Calculated properties

r2SCAN+rVV10 gives a (301)-oriented Pd3Ge surface in I4/mcm a work function of 4.63 eV.

r2SCAN gives a (201)-oriented AlCu5Pd4 surface in P-1 a work function of 4.81 eV.

r2SCAN predicts that a (10-14)-oriented Co5Ti4Mg surface in R-3m has a work function of 3.62 eV.

r2SCAN+rVV10 predicts that a (10-1)-oriented In5Rh2 surface in C2/m has a work function of 4.22 eV.